Computed values

AlO₃Sn (10-11) surface [P-31m, #162], film thickness 10.8 Å by DFT (r2SCAN) => theoretical band gap 1.65 eV
Al₂AsInP₂ (100) surface [I-4m2, #119], film thickness 8.0 Å by HISS => theoretical band gap 2.18 eV